Formula  Symmetry  Theory  E_f [eV atom⁻¹]
BaCuSn  P-6m2  OFR2  -0.43
Au2InAg2Sb  P-4m2  PET-OMAD-S (machine-learned potential)  -0.01
Rb2SeCl4IBr  I4mm  PET-OMat-S+D3(BJ) (machine-learned potential)  -1.33
Rb2Ra2S2O  Cm  DFT-HSE06  -1.61